amorphous SiO2 with 4.1 OH per nm², reaction O-H* + MoF6 → O-MoF5* + HF at a full inhibitor layer of butylphosphonic acid (bound by BuPO3H2 + OH* → PC4H10O3* + H2O; 3.4 per nm²), less one molecule per cell,, 1.45 nm² cell by rev-vdW-DF2//r2SCAN+rVV10 (remark: not checked against measurements; an unconfirmed saddle; one patch of a glass that a learned potential made; the slab has a lower form) => transition-state energy (relative to the separated reactants) 0.64 eV, activation barrier (from the adsorbed state) 1.42 eV
amorphous Si₃N₄ with 4.3×10¹⁴ cm⁻² NH₂ and 4.3×10¹⁴ cm⁻² NH, reaction [C6H4S]H* + RuO4 → [C6H4S]ORuO2(OH)* at a full inhibitor layer of benzenethiol (bound by PhSH + NH2* → C6H5S* + NH3; 3.4 per nm²), lateral cell area: 1.16 nm² by r2SCAN+rVV10 (remark: not checked against measurements; its edge-sharing tetrahedra may be unusually reactive; one patch of a glass that a learned potential made; the slab has a lower form) => transition-state energy (relative to the separated reactants) 0.39 eV, activation barrier (from the adsorbed state) 0.77 eV, reaction energy (from the separated reactants to the adsorbed products) -1.54 eV
clean copper (111) surface, reaction Ru(tmm)(CO)3 → Ru(tmm)(CO)2* + CO* (Ru(tmm)(CO)3 = tricarbonyl(trimethylenemethane)ruthenium) at a full inhibitor layer of trichloro(propyl)silane (bound by Si(nPr)Cl3 → SiC3H7Cl2* + Cl*; 2.0 per nm²), less one molecule per cell,, lateral cell area: 1.48 nm² by rev-vdW-DF2//r2SCAN+rVV10 (remark: not checked against measurements; a higher saddle may lie on the way; the inhibitors move aside, over an unknown barrier) => transition-state energy (relative to the separated reactants) -0.14 eV, activation barrier (from the adsorbed state) 0.43 eV, shift of the transition-state energy by the inhibitor (inhibited less uninhibited surface, each at its best site) -0.07 eV
amorphous TiO₂ film surface with an areal OH density of 4.1/nm², reaction [C5H5N]H* + Ru(EtCp)2 → [C5H5N]Ru(EtCp)* + EtCpH (Ru(EtCp)2 = bis(ethylcyclopentadienyl)ruthenium) at a full inhibitor layer of pyridine (bound by pyridine + H* → C5H6N*; 1.4 per nm²), less one molecule per cell,, lateral cell area: 1.46 nm² by r2SCAN+rVV10 (remark: not checked against measurements; one patch of a glass that a learned potential made) => transition-state energy (relative to the separated reactants) 1.07 eV, activation barrier (from the adsorbed state) 2.07 eV, reaction energy (from the separated reactants to the adsorbed products) 0.19 eV, reaction energy (from the separated reactants to the separated products) 0.72 eV
clean ruthenium (0001) surface, reaction [CH3S]* + HfCp(NMe2)3 → NMe2* + [CH3S]Hf(C5H5)(NMe2)2 (HfCp(NMe2)3 = (cyclopentadienyl)tris(dimethylamido)hafnium) at a full inhibitor layer of methanethiol (bound by MeSH → CH3S* + ½ H2; 6.3 per nm²), lateral cell area: 1.57 nm² by r2SCAN+rVV10 (remark: not checked against measurements; from a constrained structure, not a true saddle) => transition-state energy (relative to the separated reactants) 2.41 eV, activation barrier (from the adsorbed state) 3.11 eV
TiN (100), bare, reaction [C5H7O2]* + HfCl4 → Cl* + [C5H7O2]HfCl3* at a full inhibitor layer of acetylacetone (enol) (bound by Hacac → C5H7O2* + ½ H2; 3.4 per nm²), lateral cell area: 1.78 nm² by optB88-vdW//r2SCAN+rVV10 (remark: not checked against measurements; an unconfirmed saddle) => transition-state energy (relative to the separated reactants) 0.64 eV, activation barrier (from the adsorbed state) 1.14 eV
bare a-HfO₂, ligand transfer O* + NbF5 → O-NbF4* + F*, which hands F to a top Hf atom (originally bonded to 5 O), lateral cell area of 1.19 nm² by RPBE//r2SCAN+rVV10 (remark: not checked against measurements; a higher saddle may lie on the way; one patch of a glass that a learned potential made) => transition-state energy (relative to the separated reactants) -1.06 eV, reverse barrier 0.39 eV
amorphous Al₂O₃ film surface with an areal OH density of 7.2/nm², reaction O-[C4H12NSi]* + HfCl4 → O-HfCl3* + [C4H12NSi]Cl at a full inhibitor layer of bis(dimethylamino)dimethylsilane (bound by SiMe2(NMe2)2 + H* → SiC4H12N* + C2H7N; 1.8 per nm²), less one molecule per cell,, lateral cell area: 1.11 nm² by rev-vdW-DF2//r2SCAN+rVV10 (remark: not checked against measurements; an unconfirmed saddle; one patch of a glass that a learned potential made; the slab has a lower form) => transition-state energy (relative to the separated reactants) 0.16 eV, activation barrier (from the adsorbed state) 2.41 eV
hydrogenated a-SiCN containing 39 atom % H (Si₃₆N₂₂C₂₈H₅₄ supercell), reaction Si-CH3 + HCl → Si-Cl + CH4 of one molecule with one Si-CH3 bond, arithmetic mean across 3 typical bonds by PBE0-D3(BJ) on r2SCAN+rVV10 geometries (remark: barely checked against measurements; the glass is a bond-switching model; probably about 0.2 eV too low, to judge by coupled cluster on molecules; many such bonds gave no path; at some sites a higher saddle may lie on the way) => transition-state energy (relative to the free gas and the empty glass) 1.26 eV, activation barrier (from the molecule's lowest state beside the bond) 1.75 eV
Cu₂O(100) with 5.6×10¹⁴ cm⁻² bridging OH (copper native oxide model), reaction O-H* + AlMe2(OiPr) → O-AlMe(OiPr)* + CH4 (AlMe2(OiPr) = isopropoxodimethylaluminium), lateral cell area: 1.43 nm² by optB88-vdW//r2SCAN+rVV10 (remark: r2SCAN+rVV10 missed its lab check on barriers) => transition-state energy (relative to the separated reactants) -1.07 eV
bare W(110), reaction Mo(CO)6 → Mo(CO)5* + CO* at a full inhibitor layer of acetylacetone (enol) (bound by Hacac → C5H7O2* + ½ H2; 2.7 per nm²), less one molecule per cell,, 1.48 nm² cell by optB88-vdW//r2SCAN+rVV10 (remark: not checked against measurements) => transition-state energy (relative to the separated reactants) -4.05 eV, activation barrier (from the adsorbed state) 0.43 eV, shift of the transition-state energy by the inhibitor (inhibited less uninhibited surface, each at its best site) 0.45 eV, reaction energy (from the separated reactants to the adsorbed products) -4.07 eV
clean molybdenum (110) surface, reaction Mo(C6H6)2 → C12H11Mo* + H* (by C-H scission) at a full inhibitor layer of acetic acid (bound by AcOH → C2H3O* + O* + ½ H2; 3.9 per nm²), lateral cell area: 1.54 nm² by rev-vdW-DF2//r2SCAN+rVV10 (remark: not checked against measurements; a structure isn't fully relaxed; the top may be a constrained point on the way into the layer) => transition-state energy (relative to the separated reactants) 1.57 eV, shift of the transition-state energy by the inhibitor (inhibited less uninhibited surface, each at its best site) 4.50 eV